Computed values

We ran DFT-r2SCAN on Rh2In9 (P21/c) and found that its average interband ε2 from 800 to 2500 nm is 55.0, its average C_abs/V of a small sphere in water (λ = 700–1350 nm) is 3.2 μm² per μm³ and its average C_abs/V of a small sphere in water (λ = 400–700 nm) is 10.4 μm² per μm³. When Li2PdBi (F-43m) is calculated with r2SCAN, from the optical spectrum, the free-carrier plasma energy is 5.87 eV.